Calculated properties

Formula & Symmetry & System & Theory & Remark & Result \\
\hline
trigonal NiPtO$_4$ & P$\bar{3}$m1 & (1+1) SL & EV93 & doubtful & mean electronic relative permittivity 12.06; long-wavelength refractive index (mean over directions) 3.473 \\
Ga4TeSeS2 & P3m1, no. 156 & 1 + 1 superlattice & rev-vdW-DF2 & - & volume 24.8 Å³/atom \\
tetragonal Sc$_3$Ru$_2$Fe & P4/mmm & - & MACE-MPA-0 (machine-learned potential) & - & elastic constant C44 39.18 GPa; highest zone-centre vibration of the computed cell 246.5 cm⁻¹; Poisson's ratio (Hill average) 0.308; longitudinal speed of sound in a polycrystal 5.292 km/s; transverse speed of sound in a polycrystal 2.788 km/s; elastic Debye temperature 364.9 K \\
orthorhombic TaCoMo & Imma & (1+1) SL & LDA & doubtful: it includes the strain energy of another functional's geometry & formation energy -0.08 eV/atom \\